First-principles data

tetragonal InAl₂P₃ (I4̄m2), under an applied pressure of 8 GPa; r2SCAN meta-GGA; change in volume: -7.797 %
tetragonal LaNiAl₃ (I4̄m2); DFT (PBEsol); formation energy: -0.41 eV/atom
monoclinic SnGe (C2/m), under an applied pressure of 8 GPa; HSE06 hybrid DFT; volume: 25.7 Å³/atom
tetragonal Nb₂Ru (P4/mmm); optB86b-vdW; density of states within about 0.2 eV of the Fermi level: 0.911 states/eV per atom
tetragonal Ga₂AsN (P4̄m2); WC (remark: doubtful: it includes the strain energy of another functional's geometry); energy of mixing from GaAs and GaN in the F-43m structure: 321.1 meV/atom
ScLaPt2Al2 (P-3m1), at 4 GPa; vdW-DF3-opt1; density of states within about 0.2 eV of the Fermi level: 0.634 states/eV per atom
monoclinic Zr₅Te (C2/m); BLYP (remark: doubtful: it includes the strain energy of another functional's geometry); formation energy: -0.15 eV/atom
triclinic NaLi₂H₃I₂ClBr₃ (P1); PET-OMat-S+D3(BJ) (machine-learned potential); shear modulus (Hill average): 3.91 GPa; Young's modulus (Hill average): 10.50 GPa; highest zone-centre vibration of the computed cell: 2490 cm⁻¹; Poisson's ratio (Hill average): 0.343; longitudinal speed of sound in a polycrystal: 2.323 km/s; transverse speed of sound in a polycrystal: 1.135 km/s
hexagonal Sc₃Co (P6₃/mmc); r2SCAN+rVV10; formation energy: 0.06 eV/atom
tetragonal LaZnGe₃ (I4̄m2); DFT (PBEsol) (remark: without LO-TO splitting); highest zone-center phonon: 187 cm-1
trigonal YScCu₂Ga₂ (P3̄m1), under an applied pressure of 9 GPa; HSEsol; density of states within about 0.2 eV of the Fermi level: 0.307 states/eV per atom
rhombohedral CdZn₄S₂Te₃ (R3m), +0.8% (101̄0) biaxial strain; r2SCAN meta-GGA; volume: 26.3 Å³/atom
rhombohedral Al₅P₄Sb (R3m); HSE06 hybrid DFT; calculated band gap: 0.61 eV
orthorhombic InSnF₅ (Immm), -1.5% (001) biaxial strain; r2SCAN meta-GGA; energy relative to the unstrained cell: 3.151 meV/atom; mean in-plane stress, positive in tension: -1.717 GPa
In5Ga2Sb3As4 (R3m); PET-OMAD-S (machine-learned potential); volume: 29.3 Å³/atom
cubic ZrPdAuZn (F4̄3m); HSE06 hybrid DFT; density of states within about 0.2 eV of the Fermi level: 0.513 states/eV per atom; mean Fermi velocity: 6.013 10⁵ m/s
monoclinic CoBr₃ (C2/m); r2SCAN+rVV10; density: 5.143 g/cm³; mean distance to the nearest neighbour: 2.389 Å; lattice constant a: 6.099 Å; lattice constant b: 10.56 Å; lattice constant c: 6.285 Å; β of the conventional cell: 107.6 °
cubic Sc₆Ga₂N (Fm3̄m), +1% (001) biaxial strain; SCAN; calculated band gap: 0.00 eV
L12 Ni3Sn (Pm-3m), -1.5% biaxial strain in the (001) plane; DFT (PBEsol); lowest optical phonon at the zone centre (negative if imaginary): 142.9 cm⁻¹
RuIrAu2 (I-4m2); DFT (PBEsol); volume: 15.2 Å³/atom
monoclinic Ga₂Al₃O₈ (C2/m), (010) in-plane biaxial strain of +2%, no out-of-plane cell relaxation; HSE06 hybrid DFT; density of states within about 0.4 eV of the Fermi level: 0.309 states/eV per atom; energy relative to the unstrained cell: 10.37 meV/atom; mean in-plane stress, positive in tension: 8.124 GPa
monoclinic Ag₃PdNi (P2/m); HSE06 hybrid DFT; calculated band gap: 0.00 eV
HfTiB4 (P6/mmm), 1 + 1 superlattice; DFT (PBEsol); volume: 9.1 Å³/atom
Ruddlesden-Popper Ba₂SnO₄, -1% uniaxial strain parallel to [110]; DFT (PBEsol); static dielectric constant: 19.5
hexagonal MoN (P6₃/mmc), (112̄0) in-plane biaxial strain of +2.4%, no out-of-plane cell relaxation; SevenNet-0 (machine-learned potential); energy relative to the unstrained cell: 29.30 meV/atom; mean in-plane stress, positive in tension: 18.29 GPa
ZnHg3S4 (R3m); rSCAN (remark: doubtful: it includes the strain energy of another functional's geometry); formation energy: -0.37 eV/atom
cubic PtPb₂ (Fm3̄m); DFT-LDA (remark: without LO-TO splitting); highest zone-center phonon: 111 cm-1
tetragonal HfTiAl₂ (P4/mmm); HSE06 hybrid DFT; elastic constant C13: 76.74 GPa; elastic constant C33: 184.4 GPa; elastic constant C44: 114.5 GPa; Poisson's ratio (Hill average): 0.225; longitudinal speed of sound in a polycrystal: 5.761 km/s; transverse speed of sound in a polycrystal: 3.431 km/s
CuAu-ordered CuInSe₂, -1.5% (001) biaxial strain; DFT (PBEsol); lowest optical phonon at the zone centre (negative if imaginary): 50.72 cm⁻¹; mean lattice thermal conductivity at 300 K: 8.193 W/(m K); lattice thermal conductivity across the c axis at 300 K: 8.445 W/(m K); lattice thermal conductivity along the c axis at 300 K: 7.688 W/(m K); mean lattice thermal conductivity at 300 K with a single isotope of each element: 8.282 W/(m K) [experiment: unstrained CuInSe2 (I-42d): thermal conductivity 3.7 W/(m K) (298 K), thermal conductivity 0.086 W/(cm K) (273 K); unstrained CuInSe2 (chalcopyrite, I-42d): thermal conductivity 0.086 W/(cm K)]
tetragonal NiPtCu₈ (P4/m), -0.8% (001) biaxial strain; r2SCAN meta-GGA; calculated band gap: 0.00 eV
CsRbLi2TiSe4 (P2); DFT (PBEsol); electron effective mass: 1.77 m_e
rhombohedral Mg₄ZnO₅ (R3̄m); rigid-ion Morse (force field); shear modulus (Hill average): 103.0 GPa; Young's modulus (Hill average): 257.8 GPa; elastic constant C11: 312.4 GPa; elastic constant C12: 104.8 GPa; elastic constant C13: 100.0 GPa; elastic constant C33: 317.4 GPa